First-principles data

compound & symmetry & case & method & remark & result \\
\hline
a-HfO$_{2}$ with an OH site density of 6.7 sites/nm² & - & (cyclopentadienyl)tris(dimethylamido)hafnium adsorbed on a full inhibitor layer of pyrrole (bound by pyrrole + OH* → C4H4N* + H2O; 3.3 per nm²), 1.19 nm² of surface per supercell & r²SCAN+rVV10 & one patch of a glass that a learned potential made & nearest-neighbour distance from the molecule's H to inhibitor N 2.39 Å; z-position of the precursor Hf relative to the top heavy atom of the undisturbed layer 1.0 Å; net QTAIM (Bader) charge of the adsorbed species -0.01 e \\
gaseous ZrO(OH)2 & - & name: dihydroxooxozirconium & binary-encounter-Bethe (BEB) theory on Hartree-Fock orbitals with an ωB97M-V threshold & not checked against measurements; Hartree-Fock's electronic state may differ from DFT's & rate coefficient for ionization by electron impact (Maxwell–Boltzmann distribution, k_BT_e = 2 eV) 1.7e-16 m³/s; rate coefficient for ionization by electron impact (Maxwell–Boltzmann distribution, k_BT_e = 3 eV) 1.5e-15 m³/s; rate coefficient for ionization by electron impact (Maxwell–Boltzmann distribution, k_BT_e = 5 eV) 1.1e-14 m³/s; rate coefficient for ionization by electron impact (Maxwell–Boltzmann distribution, k_BT_e = 10 eV) 5.8e-14 m³/s \\
clean monoclinic ZrO$_{2}$($\bar{1}$11) slab & - & O atom (bonded to H and C, and to Zr of the surface; donating an H bond to O) of intact adsorbed EtOH, coverage 0.75 × 10¹⁴ cm⁻² & PBEsol ΔSCF on r²SCAN+rVV10 geometries & its lab check passed, but had no case like this & O 1s core-electron binding energy (CEBE) from the adsorbate-free substrate's vacuum level on a scale anchored to one measured line 537.75 eV; O 1s binding energy shift relative to the substrate peak 2.41 eV \\
amorphous indium gallium zinc oxide with an atomic ratio of In:Ga:Zn = 2:1:2 & - & In atom (bonded to 5 O; 3.84 Å from the defect) at an O vacancy holding two H (charge +2; as one H on metal and a hydroxyl; the missing O was bonded to 2 In and 2 Zn; nearest metals In at 2.2 Å, In at 2.6 Å, Zn at 2.7 Å, Zn at 3.0 Å and In at 3.8 Å) & LAK on r²SCAN geometries & such values missed their lab check, which had only other elements; a learned potential made the glass; the structure isn't a minimum in HSE06 & ¹¹⁵In quadrupolar coupling constant C_Q 115 MHz \\
SiH2 adsorbed on Si-terminated TiSi(210) (axes b < c < a) & - & - & RPBE//rev-vdW-DF2 & the same calculation in rev-vdW-DF2 missed its lab check & E$_{form}$ using SiH$_{4}$ gas and H$_{2}$ gas as references -0.17 eV \\
rocksalt Al$_{0.75}$Sc$_{0.25}$N co-doped with 8.33% Zn on the cation sublattice and 8.33% O on the anion sublattice & - & zero pressure, one Al$_{32}$Sc$_{12}$Zn$_{4}$N$_{44}$O$_{4}$ SQS & HSE06 on r²SCAN+rVV10 geometries & this method missed its lab check & theoretical E$_{g}$ (counting any defect levels) 3.19 eV \\
amorphous SiO2 with 4.1 OH per nm² & - & reaction [C2H3O2]* + Hf(MeCp)2Me2 → Me* + [C2H3O2]Hf(MeCp)2Me (Hf(MeCp)2Me2 = dimethylbis(methylcyclopentadienyl)hafnium) at a full inhibitor layer of acetic acid (bound by AcOH + OH* → C2H3O2* + H2O; 3.4 per nm²), less one molecule per cell,, 1.45 nm² cell, gas at 10 Pa & transition-state theory on HSE06-D3(BJ)//r²SCAN+rVV10 & not checked against measurements; from a constrained structure, not a true saddle; one patch of a glass that a learned potential made; the slab has a lower form; with estimated vibrations & log k (base 10, k in s⁻¹) for the surface reaction from the adsorbed state at 250 °C -1.6 \\
α-gallium nitride & - & gallium-site indium (In$_\text{Ga}$), charge-neutral & r2SCAN & - & on-site force constant of In along the softest direction 18.5 eV/Å²; middle eigenvalue of the on-site force-constant matrix of In 19.5 eV/Å²; maximum principal value of the onsite force-constant tensor Φ$_{ii}$ of the indium atom 19.5 eV/Å² \\
orthorhombic Ni$_{2}$Si (dinickel silicide) & Pnma & suspended (001)-oriented film, 0.7 nm in thickness,, [010] transport at 300 K, 12 atomic layers, two Ni-terminated surfaces with an as-cut outer Ni–Si interlayer distance of 0.64 Å & r2SCAN & not checked against measurements & width-normalised Sharvin conductance G$_{Sh}$/W 5.46 G₀/nm; conductance per unit cross-section in the ballistic limit 0.604 ×10¹⁵ S/m²; conductance per unit cross section relative to bulk in the ballistic limit 0.928; relative conductivity σ/σ$_{bulk}$ (constant-τ approximation, same τ for both) 0.901 \\
non-crystalline Ga-Zn oxide of metal composition Ga:Zn = 1:5 & - & H atom (neighbours Ga at 1.62 Å (which has 3 O), Zn at 1.79 Å (3 O); nearest O at 2.75 and 2.77 Å; H at 1.86 Å) at an O vacancy holding two H (charge +2; as one H on metal and a hydroxyl; the missing O was bonded to 2 Ga and 1 Zn; nearest metals Ga at 1.4 Å, Zn at 1.9 Å, Ga at 2.3 Å, Zn at 3.6 Å and Zn at 3.6 Å) & HSE06 on r²SCAN geometries & such values missed their lab check, which had only other elements; a learned potential made the glass; includes a lasting rearrangement of the glass & C_Q (e²qQ/h) of ²H 0.074 MHz; asymmetry parameter η of the electric field gradient tensor 0.35 \\
Al(CH$_{3}$)Cl(ads) → Al(CH$_{3}$)(ads) + Cl(ads) on the Ru(0001) surface & - & - & RPBE//rev-vdW-DF2 & this method puts whole depositions too far uphill & reaction energy relative to isolated adsorbed species, without coadsorbate interactions -0.32 eV \\
AlMe2(OiPr) adsorbed on hydroxylated hexagonal La2O3(0001), with 10.0 OH per nm² & - & coverage 0.83 per nm², intact & RPBE-D3//r²SCAN+rVV10 & not checked against measurements; one of several forms of this termination; counts from the monomer, though the vapour can be largely dimers; the surface is metastable, as it has a lower form & E$_{ad}$ (negative values indicate attraction to the surface) -2.59 eV \\
the reaction CH3CHOH* → CH2CHOH* + H* on Rh(111) & - & - & optB88-vdW//rev-vdW-DF2 & the same calculation in rev-vdW-DF2 missed its lab check & activation energy from the adsorbed reactant 0.63 eV \\
amorphous InGaZnO4 & - & O atom (bonded to 1 In, 1 Ga and 2 Zn; 2.59 Å from the defect) at an O vacancy holding two H (charge 0; as two H on metals; the missing O was bonded to 2 In, 1 Ga and 1 Zn; nearest metals In at 2.1 Å, Zn at 2.2 Å, Ga at 2.3 Å, In at 2.6 Å and Zn at 3.0 Å) & r2SCAN & not checked against measurements; a learned potential made the glass; with the core hole its sign may differ & O 1s XPS binding energy shift (initial-state approximation) referenced to the mean of all O sites in the defect-free film 0.06 eV; ΔE$_{B}$(O 1s, initial state) with respect to the same site in the defect-free cell 0.05 eV \\
gas-phase reaction Al(CH3CH(CH2)CH3)2Cl → AlH(CH3CH(CH2)CH3)Cl + CH3C(CH2)CH3 & - & - & r²SCAN-D4//PBE0-D3(BJ) & the same calculation in ωB97M-V missed its lab check & enthalpy change for the reaction at 298 K 111.1 kJ mol⁻¹ \\
amorphous In-Ga oxide (In:Ga = 1:1) & - & In atom (neighbours O at 2.08, 2.15, 2.19, 2.21, 2.24 and 2.39 Å; nearest metal In at 3.18 Å; 3.15 Å from the defect) at interstitial H (charge +1; as a hydroxyl; nearest metals Ga at 2.3 Å, Ga at 2.3 Å, Ga at 2.5 Å, Ga at 2.9 Å and In at 3.2 Å) & HSE06 ΔSCF on r²SCAN geometries & not checked against measurements; a learned potential made the glass; without the cell's charged background, about 0.2 eV higher per unit of positive charge & In 3d core-level binding energy shift relative to the In average in the defect-free film 0.00 eV \\
Si₂Ge≡Si• defect at the SiO$_{2}$/Si$_{0.5}$Ge$_{0.5}$(001) interface, Si$_{0.5}$Ge$_{0.5}$ pseudomorphic to Si & - & 0.8 Å into the Si0.5Ge0.5 from interface 2, total charge 0, reaction: Si• + HF → Si-F + H & r2SCAN & one path at one site in one model; the released atom ends up bonded, not free; not checked against measurements & forward activation energy 1.22 eV; energy of the transition state relative to the final state 2.09 eV; reaction energy, ΔE -0.87 eV \\
zinc blende SiGe & - & silicon-site technetium (Tc$_\text{Si}$), ordered-alloy cell, N↑ − N↓ equivalent to 2 μB with defect charge +1 and 1 μB with defect charge 0 & HSE06 & such values missed their lab check & energy released on relaxing charge state +1 from the equilibrium geometry of charge state 0 to its own 0.07 eV; Huang–Rhys factor for lattice relaxation after the charge-state change 0 → +1, evaluated in charge state +1 2.8; accepting-mode phonon energy ħΩ for charge state +1, along the +1/0 configuration coordinate 24 meV; energy released on relaxing charge state 0 from the equilibrium geometry of charge state +1 to its own 0.07 eV; Huang–Rhys factor for lattice relaxation after the charge-state change +1 → 0, evaluated in charge state 0 2.9; accepting-mode phonon energy ħΩ for charge state 0, along the +1/0 configuration coordinate 25 meV \\
single Pd_Si defect in the first atomic layer of Ni/Si-terminated NiSi(111) & - & indexed with b < a < c & BEEF-vdW on rescaled rev-vdW-DF2 geometries & the same calculation in rev-vdW-DF2 missed its lab check on pure metals & substitutional energy of Pd at the Si site (μ_Pd and μ_Si from the pure solids) 0.32 eV; E$_{seg}$ (vs. equivalent site 4.9 Å deep, negative when this site is preferred) -0.87 eV \\
solution-phase equilibrium NO$_{3}$⁻ + [Ru(H$_{2}$O)$_{6}$]²⁺ ⇌ [Ru(NO$_{3}$)(H$_{2}$O)$_{5}$]⁺ + H$_{2}$O (solvent: water) & - & ligand, in any protonation state: nitrate & r²SCAN-D4/SMD//B3LYP-D4 with 12 explicit outer waters & the same calculation in ωB97M-V/SMD missed its lab check; the method's mean absolute error on like measurements is 1.9 log units; a structure keeps a stray imaginary mode & log K for binding at 25 °C 6.4 \\
amorphous Si$_{3}$N$_{4}$ film surface with NH$_{2}$ and NH site densities of 4.3 and 4.3 nm⁻², respectively & - & bis(cyclopentadienyl)dimethylhafnium adsorbed on a full inhibitor layer of acetylacetone (enol) (bound by Hacac + NH2* → C5H7O2* + NH3; 3.4 per nm²), less one molecule per cell,, 1.16 nm² of surface per supercell & transition-state theory on HSE06-D3(BJ)//r²SCAN+rVV10 & not checked against measurements; one patch of a glass that a learned potential made; the slab has a lower form; with estimated vibrations & Arrhenius E$_{des}$ for intact molecular desorption at 250 °C 0.68 eV; common logarithm of k$_{des}$ in s⁻¹ for the molecularly adsorbed species leaving intact at 150 °C 9.6; common logarithm of k$_{des}$ in s⁻¹ for the molecularly adsorbed species leaving intact at 250 °C 11.2; common logarithm of k$_{des}$ in s⁻¹ for the molecularly adsorbed species leaving intact at 350 °C 12.3 \\
MgF$_{2}$(110) slab & - & top Mg atom (originally bonded to 5 F) carrying 2 acac (the surface has 2 F fewer), periodic surface cell, 1.58 nm² in area & r²SCAN+rVV10 & a state may be metastable & q$_{Bader}$(Mg) 1.80 e; total net charge on the ligands (Bader) -1.75 e; distance the Mg atom is displaced outwards 0.11 Å; shortest Mg–surface bond length 1.99 Å; number of unbroken bonds between the Mg atom and the surface 5 \\
amorphous In-Zn oxide (In:Zn = 1:3) & - & Zn atom (bonded to 4 O at 1.90 to 2.20 Å), defect-free, quenched sample 1 & r²SCAN with semicore states & such values missed their lab check; a learned potential made the glass & ⁶⁷Zn NMR quadrupolar coupling parameter C_Q 25.2 MHz \\
bare anatase TiO$_{2}$(101) slab & - & ordered monolayer of the carboxylic acid C11H5F17O2 (R-COOH → RCOO* + H*, R = 1H,1H,2H,2H-perfluorodecyl, H* on a surface anion), 2.07 molecules per square nanometre, with 2 in the computational cell & rev-vdW-DF2 & this kind of calculation missed its lab check & monolayer thickness (top atom of the uncoated surface to top atom of the molecules, excluding H) 9.1 Å \\
SiCl$_{4}$/Si(100) adsorption system, bare p(2×2) substrate with buckled dimers & - & adsorbed as the whole molecule, 0.85 per square nanometre & r²SCAN+rVV10 & at best metastable, as a reacted form is lower in r2SCAN+rVV10 & closest-contact distance between adsorbate Cl and surface Si atoms not bonded to each other 3.23 Å; largest Δd(Si-Cl) on adsorption 0.016 Å \\
orthorhombic Y$_{3}$In$_{5}$ intermetallic & Cmcm & crystal structure from r2SCAN, cell edges b, a, c in order of increasing length & r2SCAN & - & average carrier speed at the Fermi level 4.98 ×10⁵ m/s \\
alpha-Al2O3 & R-3c & vacancy of O, charge +1, spin 1/2, about C2 symmetry, nucleus: O with 4 Al at 1.84 to 1.99 Å, 1.84 Å from the atom with the most spin, mean of 2 alike & HSE06 & - & a$_{iso}$(¹⁷O) -9.77 MHz; ¹⁷O anisotropic hfi parameter (A∥ − a)/2 -2.18 MHz; C$_{Q}$(¹⁷O) 2.55 MHz; η$_{Q}$ 0.44; net unpaired spin inside the atomic Voronoi polyhedron 0.015 electrons; s-orbital spin population in the atom's PAW sphere 0.001 electrons \\
cubic IrAl intermetallic & Pm$\bar{3}$m & suspended (110)-oriented film, 1.06 nm in thickness,, thickness: 5 atomic layers, top-side adsorbate: ordered O at 7.9 atoms/nm², temperature: 300 K, transport direction: [1$\bar{1}$0] & PBEsol + non-self-consistent spin-orbit coupling on rescaled r²SCAN geometries & not checked against measurements & ballistic-limit G/W (chemical potential shift Δμ = -0.2 eV) 3.97 G₀/nm; ballistic-limit G/W (chemical potential shift Δμ = -0.1 eV) 3.99 G₀/nm; ballistic-limit G/W (chemical potential shift Δμ = +0.1 eV) 3.65 G₀/nm; ballistic-limit G/W (chemical potential shift Δμ = +0.2 eV) 3.63 G₀/nm \\
monoclinic palladium boride Pd$_{5}$B$_{2}$ & C2/c & crystal structure from r²SCAN, cell edges b, c, a in order of increasing length & r²SCAN with spin–orbit coupling + Boltzmann transport with a constant relaxation time & the same calculation in r2SCAN missed its lab check on Hall coefficients for a constant mean free path; a component's sign depends on the scattering that is assumed & directional mean of the ordinary Hall coefficient for ω$_{cτ}$ ≪ 1 at 295 K (R$_{H}$ < 0 for electrons) 1.68 ×10⁻¹⁰ m³/C \\
gas-phase reaction Al(CH3)3 + Si(OH)3(Si(OH)3) → Al(Si(OH)3)(CH3)2 + Si(OH)3(CH3) & - & second reactant: a molecular model of an oxygen vacancy, which is an Si-Si bond; surface modeled: silica & PW6B95-D3(BJ)//ωB97X-D3(BJ) & not checked against measurements; another of the model's groups binds in the highest saddle, which may lie too low & H(TS) − ΣH(isolated starting reactants) at 298 K for step 1 of 2 on the singlet path 14.4 kJ mol⁻¹ \\
orthorhombic YPd intermetallic & Cmcm & at the r2SCAN equilibrium geometry, lattice constants ordered a < c < b & r²SCAN with spin–orbit coupling + Boltzmann transport with a constant mean free path & not checked against measurements & orbital contribution to the transverse MR ratio (3-axis avg., B·λ = 100 T·nm) 0.96 %; orbital contribution to the transverse MR ratio (3-axis avg., B·λ = 1000 T·nm) 27 %; longitudinal orbital MR (three-axis average, field × mean free path = 100 T nm) 0.31 %; longitudinal orbital MR (three-axis average, field × mean free path = 1000 T nm) 12 % \\
4H-silicon carbide & P6$_{3}$mc & rhodium interstitial (Rh$_\text{i}$), most favourable atomic arrangement for each defect charge & HSE06 & not checked against measurements & defect relaxation volume for q = 0 17.7 Å3; formation energy sensitivity to equibiaxial tensile strain in the (001) plane for the defect with charge 0, ∂E$_{form}$/∂ε -501 meV/%; rate of change of the formation energy with uniaxial-stress tensile strain along [100], q = 0, lowest value over orientations -221 meV/%; highest slope of formation energy vs. tensile strain among defect orientations, uniaxial stress along [100], charge 0 -157 meV/% \\